Computed values

Crystal  Space group  Case  Functional  Remark  Result
ordered W$_{0.5}$Mo$_{0.5}$Al$_5$  P312  substitutional tin impurity at the aluminum site (Sn$_{Al}$) (site 5 of 5), on 1 of 30 sublattice sites  rSCAN  doubtful: it includes the strain energy of another functional's geometry  substitution energy E$_{sub}$ 1.35 eV
CdCl$_2$  R$\bar{3}$m  2D form, thickness 1 layer  PBE+D3(BJ)  -  energy of cleavage 0.19 J/m^2
ordered Ge$_{1.5}$Si$_{1.5}$N$_4$  Pm  substitutional tin impurity at the silicon site (Sn$_{Si}$) (site 2 of 3), on 1 of 6 sublattice sites  DFT-PBE  doubtful: it includes the strain energy of another functional's geometry  substitution energy E$_{sub}$ 4.10 eV
4H-Ge (0001)  -  13.2-Å-thick slab passivated with hydrogen  DFT-PBE  -  conduction band minimum below the vacuum level 4.29 eV